* monoclinic BaI₂O₆ (C2/c): HSE largest principal value of the lattice thermal conductivity tensor at room temperature (HSE06, phonon BTE) 1.38 W m-1 K-1
* monoclinic CaSr₅O₆ (C2/m): HSE largest principal value of the lattice thermal conductivity tensor at room temperature (HSE06, phonon BTE) 6.55 W m-1 K-1